Compound; Symmetry; Case; Method; Result
Li2HgI4; P-42m; -; PBE; formation energy per atom -0.9 eV/atom
MgCdAl4S8; F-43m; -; r2SCAN; calculated E_gap 3.0 eV
BiSbSe2Te; -; 2D sheet; RPBE+D3; CBM depth below vacuum 4.5 eV
CoNiGe2; Pmn21; (100) slab, 6.8 Å slab; PBE; electronic DOS in a window of about ±0.4 eV centered on the Fermi energy 0.733 states/eV per atom